Calculated properties

Nb2ZnAl3 in P6_3/mmc, no. 194; DFT (r2SCAN); formation energy: -0.40 eV/atom
BaZnSbI in R-3m, no. 166; r²SCAN+rVV10; formation energy: -1.10 eV/atom
Mg5Ni6Al in Immm, no. 71; DFT (r2SCAN); formation energy: -0.20 eV/atom
KAg2Zn2Cl7 in R32, no. 155; r²SCAN+rVV10; formation energy: -1.21 eV/atom
Cu5P in C2/m, no. 12; DFT (r2SCAN); formation energy: 0.04 eV/atom
NiPdZn4 in C2/m, no. 12; DFT (r2SCAN); formation energy: -0.28 eV/atom
Mg2Pd3Ga2 in C2/m, no. 12; DFT (r2SCAN); formation energy: -0.59 eV/atom
PmHTe in P-6m2; DFT (r2SCAN); formation energy: -1.40 eV/atom
Sc11Pd4Au9 in Cmmm; DFT (r2SCAN); formation energy: -0.86 eV/atom
CaNiIr in Imma, no. 74; DFT (r2SCAN); formation energy: -0.40 eV/atom
W2Cr3Fe in R-3m, no. 166; DFT (r2SCAN); formation energy: 0.23 eV/atom
La5Sn2P2 in Cmce, no. 64; r²SCAN+rVV10; formation energy: -1.24 eV/atom
V2Co3Si in P6_3/mmc, no. 194; DFT (r2SCAN); formation energy: -0.29 eV/atom
Mg14HfBi in P-6m2; DFT (r2SCAN); formation energy: 0.02 eV/atom
La6Co2In in C2/m, no. 12; DFT (r2SCAN); formation energy: -0.15 eV/atom
FrZnVF6 in Imma, no. 74; r²SCAN+U; formation energy: -3.03 eV/atom
Ba2CaSnS4 in P2/m, no. 10; r²SCAN+rVV10; formation energy: -1.90 eV/atom
LaAgTiO4 in P4/nmm; DFT (r2SCAN); formation energy: -2.81 eV/atom
Rb4TlLa3S8 in R-3m, no. 166; r²SCAN+rVV10; formation energy: -1.79 eV/atom
CsRb2ZrCl8 in P2/m; r²SCAN+rVV10; formation energy: -2.14 eV/atom
Na5Ca2Fe3(PO4)6 in P1, no. 1; r²SCAN+U; formation energy: -2.56 eV/atom
La5RuTe4 in I4/m; r²SCAN+rVV10; formation energy: -1.52 eV/atom
C15H15NO4 in P-1, no. 2; r²SCAN+rVV10; formation energy: -0.25 eV/atom
CsCl-type KBr; r²SCAN+rVV10; formation energy: -1.95 eV/atom [experiment: KBr (B1, Fm-3m): formation enthalpy = -393.8 kJ/mol, or -2.0407 eV/atom (298.15 K)]
Ag4Zn15Al in P4/mmm; DFT (r2SCAN); formation energy: 0.02 eV/atom
C7H12Li2O11S in P-1, no. 2; r²SCAN+rVV10; formation energy: -0.99 eV/atom
EuYAl6(BO3)8 in C2; DFT (r2SCAN); formation energy: -3.04 eV/atom
ScPd6Zn in P4/mmm, no. 123; DFT (r2SCAN); formation energy: -0.60 eV/atom
BeAt2O6 in P2_1, no. 4; DFT (r2SCAN); formation energy: -0.84 eV/atom
LiSr2RuO6 in P2_1/c, no. 14; DFT (r2SCAN); formation energy: -2.07 eV/atom
TiCu5Zn2 in I4/mmm, no. 139; DFT (r2SCAN); formation energy: -0.07 eV/atom
Cu2(OH)3Cl in P2_1/c, no. 14; r²SCAN+U; formation energy: -0.97 eV/atom [experiment: Cu4Cl2(OH)6 (atacamite, Pnma): formation enthalpy = -396.2 kcal/mol]